formula & case & theory & remark & result \\
\hline
hydroxylated (-111) surface of monoclinic HfO$_2$, bearing 2.3 terminal and 2.3 bridging OH groups per square nanometre & reaction O-HfCl3* + OH → O-HfCl2(OH)* + Cl (ligand's substitution by a radical; following O-H* + HfCl4 → O-HfCl3* + HCl; the grafted Hf is bonded to two O and one OH of the surface), in-plane supercell area 1.31 nm² & HSE06-D3(BJ)//r²SCAN+rVV10 & not checked against measurements & E$_{rxn}$ (separated products vs. separated reactants) -0.75 eV \\
the reaction OH* → H* + O* on Al-terminated Al3Ti(110) & - & optB88-vdW//rev-vdW-DF2 & not checked against measurements & reaction energy relative to isolated adsorbed species, without coadsorbate interactions -0.81 eV \\
the reaction C2H5* → CH3* + CH2* on Al/Sc-terminated Al3Sc(111) & - & rev-vdW-DF2 & not checked against measurements & reaction energy relative to isolated adsorbed species, without coadsorbate interactions -0.26 eV \\
surface decomposition of SiHBr* to SiH* + Br* on the Si termination of TiSi$_2$(111) in the C54 phase & - & r²SCAN+rVV10//rev-vdW-DF2 & not checked against measurements & reaction energy relative to isolated adsorbed species, without coadsorbate interactions 0.12 eV \\
surface reaction NH$_3$(ads) → NH$_2$(ads) + H(ads) on Cp-covered Ru(0001) (1.9 Cp nm⁻²) & slab cell with a surface area of 1.59 nm² & optB88-vdW//rev-vdW-DF2 & not checked against measurements & reaction energy relative to isolated adsorbed species, without coadsorbate interactions -0.34 eV \\
Mo–O bond scission of MoO* to Mo* + O* over Mo(111) & - & RPBE//rev-vdW-DF2 & this method puts whole depositions too far uphill & reaction energy relative to isolated adsorbed species, without coadsorbate interactions 0.47 eV \\
a-Si$_3$N$_4$ with an areal density of 4.3 per nm² for NH$_2$ and 4.3 per nm² for NH & reaction Ru(PhEt)(Et-chd) → Ru(PhEt)* + Et-chd (Ru(PhEt)(Et-chd) = (1-ethyl-1,4-cyclohexadiene)(ethylbenzene)ruthenium) at a full inhibitor layer of acetylacetone (enol) (bound by Hacac + NH2* → C5H7O2* + NH3; 3.4 per nm²), less one molecule per cell,, in-plane cell area 1.16 nm² & HSE06-D3(BJ)//r²SCAN+rVV10 & not checked against measurements; its edge-sharing tetrahedra may be unusually reactive; its electronic state is in doubt; one patch of a glass that a learned potential made; the slab has a lower form & reaction energy including product desorption, relative to the separated reactants 2.36 eV \\
reaction star-C4* → CCC* + C* on Al-terminated γ-TiAl(110) & star-C4: three bare carbon atoms around a fourth & rev-vdW-DF2 & not checked against measurements & reaction energy relative to isolated adsorbed species, without coadsorbate interactions -0.39 eV \\